First-principles data

Task: estimate the HSE06 result for Cs2Cu2Se4Sn (Cm, monoclinic).
Answer: volume 31.9 Å³/atom

Q: What does r²SCAN give for NiO4Te (P2_1/c, monoclinic)?
A: The volume is 10.9 Å³/atom.

Q: What does r²SCAN give for AgMoNaO4 (I2_12_12_1, orthorhombic)?
A: The volume is 16.9 Å³/atom.

Task: estimate the r²SCAN result for GdPd3Si2 (Imma, orthorhombic).
Answer: volume 16.7 Å³/atom

Q: What does r²SCAN give for O6RbRuSrTi (F-43m, cubic)?
A: The volume is 12.1 Å³/atom.

Q: What does r2SCAN+rVV10 give for AlBH8Mg (P2, monoclinic)?
A: The volume is 8.9 Å³/atom.

Task: estimate the r²SCAN result for Heusler GaRu2Ta.
Answer: volume 14.5 Å³/atom

Task: estimate the r²SCAN result for Mg2Mn3Ni8Sn3 (Pm-3m, cubic).
Answer: volume 13.6 Å³/atom